Computed values

## Si(111), with one H on each top Si atom, gain peak (mostly the rock of CH3 bonded to N; the higher in wavenumber of 2 such) in the infrared difference spectrum (after less before, reacting groups only, field normal to the surface, 20 cm-1 line width) of the step Si-H* + Hf(NEtMe)4 → Si-Hf(NEtMe)3* + HNEtMe, 1.2 nm² cell
r2SCAN+rVV10 results
remark: the product may have lower forms
harmonic frequency: 1239 cm⁻¹